Computed values

At the LC-ωPBE-D3(BJ)/SMD//B3LYP-D4 level, the aqueous cleavage of the Si-H bond of SiH2(OH)-H by HF (3 further explicit waters, etchant at 1 mol/L, associative path) (remark: this method missed its lab check; in ωB97M-V/SMD it lies below a neighboring minimum, so is no barrier from that side) shows a Gibbs energy of the first transition state relative to the separated reactants (Si-F forms and 2 H transfers, 25 °C) of 51.5 kJ/mol.

According to r2SCAN-D4/SMD//B3LYP-D4, the aqueous cleavage of the Si-O bond of Si(OH)3-OCH3 (a cluster model of deposited SiO2) by H3PO4 (3 further explicit waters, etchant at 1 mol/L, associative path) (remark: this method missed its lab check; in ωB97M-V/SMD it lies below a neighboring minimum, so is no barrier from that side) has a Gibbs energy of the first transition state relative to the separated reactants (Si-O forms, 25 °C) of 43.5 kJ/mol and a Gibbs energy of the third transition state relative to the separated reactants (Si-O breaks, 25 °C) of 42.4 kJ/mol.

According to ωB97M-V/C-PCM//B3LYP-D4, the aqueous cleavage of the Ge-O bond of GeF3-OSiH3 (a cluster model of SiGe's oxide) by HF (3 further explicit waters, etchant at 1 mol/L, associative path) (remark: this method missed its lab check; no saddle was found, so a constrained structure stands in for it) has a Gibbs energy of the first transition state relative to the separated reactants (Ge-F forms and 2 H transfers, 25 °C) of 35.6 kJ/mol.

At the LC-ωPBE-D3(BJ)/SMD//B3LYP-D4 level, the wet chemical oxidation of the In-As bond in InAs (cluster model In(OH)2(H2O)-AsH2) by aqueous Cl2 (3 further explicit waters, etchant at 1 mol/L, multistep oxidation) (remark: this method missed its lab check; no saddle was found, so a constrained structure stands in for it; in ωB97M-V/SMD it lies below a neighboring minimum, so is no barrier from that side; includes the metal's uptake of water; the metal may hold too few waters) shows a Gibbs energy of the first transition state relative to the separated reactants (In-Cl forms, As-Cl forms and Cl-Cl breaks, 25 °C) of -5.8 kJ/mol.

At the PBE0-D3(BJ)/SMD//B3LYP-D4 level, the wet-etch step in which aqueous OH⁻ with N(CH3)4⁺ cleaves the Ge-Ge bond of Ge(GeH3)2(OH)-GeH3 (cluster model of Ge) (3 further explicit waters, etchant at 1 mol/L, its parts already together, direct path with no adduct) (remark: this method missed its lab check; no saddle was found, so a constrained structure stands in for it) shows a Gibbs energy of the first transition state relative to the separated reactants (Ge-O forms and Ge-Ge breaks, 25 °C) of 73.1 kJ/mol.

At the LC-ωPBE-D3(BJ)/SMD//B3LYP-D4 level, the SiF3-Si(GeH3)3 SiGe cluster model with its Si-Si bond oxidized by HO2⁻ in aqueous solution (3 further explicit waters, etchant at 1 mol/L, multistep oxidation) (remark: this method missed its lab check; no saddle was found, so a constrained structure stands in for it) shows a Gibbs energy of the first transition state relative to the separated reactants (Si-O forms, 25 °C) of 30.9 kJ/mol.

According to PBE0-D3(BJ)/SMD//B3LYP-D4, Si-Ge bond breaking by F⁻(aq) in SiGe modeled as a Si(GeH3)(OH)F-GeH3 cluster (3 further explicit waters, etchant at 1 mol/L, associative path) (remark: this method missed its lab check; in ωB97M-V/SMD it lies below a neighboring minimum, so is no barrier from that side) has a Gibbs energy of the first transition state relative to the separated reactants (Si-F forms, 25 °C) of 24.6 kJ/mol.

According to LC-ωPBE-D3(BJ)/SMD//B3LYP-D4, the aqueous cleavage of the Si-N bond of SiF3-NHCH3 (a cluster model of SiCN) by HF2⁻ (3 further explicit waters, etchant at 1 mol/L, associative path) (remark: this method missed its lab check; no saddle was found, so a constrained structure stands in for it; in ωB97M-V/SMD it lies below a neighboring minimum, so is no barrier from that side) has a Gibbs energy of the first transition state relative to the separated reactants (Si-F forms, 25 °C) of 28.0 kJ/mol.

At the PBE0-D3(BJ)/SMD//B3LYP-D4 level, HF2⁻-mediated Ge–O bond cleavage in Ge(GeH3)3–OGeH3 in water, a cluster model of germanium's native oxide (3 further explicit waters, etchant at 1 mol/L, associative path) (remark: this method missed its lab check; no saddle was found, so a constrained structure stands in for it) shows a Gibbs energy of the first transition state relative to the separated reactants (Ge-F forms, 25 °C) of 61.8 kJ/mol.

According to r2SCAN-D4/SMD//B3LYP-D4, silicon–carbon bond scission by the NH2O⁻ ion in water for SiC or SiCO modeled as the cluster SiF3-CH2SiH3 (3 further explicit waters, etchant at 1 mol/L, associative path) (remark: this method missed its lab check; no saddle was found, so a constrained structure stands in for it) has a Gibbs energy of the first transition state relative to the separated reactants (Si-O forms and 2 H transfers, 25 °C) of 43.3 kJ/mol.

At the LC-ωPBE-D3(BJ)/SMD//B3LYP-D4 level, the aqueous oxidation of the Si-H bond of Si(OSiH3)(SiH3)2-H (a cluster model of silicon's native oxide) by H2O2 with HCl (3 further explicit waters, etchant at 1 mol/L, its parts already together, multistep oxidation) (remark: this method missed its lab check; in ωB97M-V/SMD it lies below a neighboring minimum, so is no barrier from that side) shows a Gibbs energy of the first transition state relative to the separated reactants (Si-O forms and 2 H transfers, 25 °C) of 104.6 kJ/mol.

According to PBE0-D3(BJ)/SMD//B3LYP-D4, the aqueous cleavage of the Ge-H bond of GeH(GeH3)2-H (a cluster model of germanium) by NH2O⁻ (3 further explicit waters, etchant at 1 mol/L, associative path) (remark: this method missed its lab check; no saddle was found, so a constrained structure stands in for it) has a Gibbs energy of the first transition state relative to the separated reactants (Ge-O forms, 25 °C) of 68.8 kJ/mol.